Simulation summary

When tetragonal GeWTe<sub>8</sub> (P422) is calculated with GGA-PBEsol (remark: without LO-TO splitting), the maximum zone-center phonon frequency (no LO-TO splitting) is 171 cm-1.
We ran r²SCAN on tetragonal AgNaSe (P4/nmm) ((001) in-plane biaxial strain of +1.5%) and found that its calculated bandgap is 0.5 eV.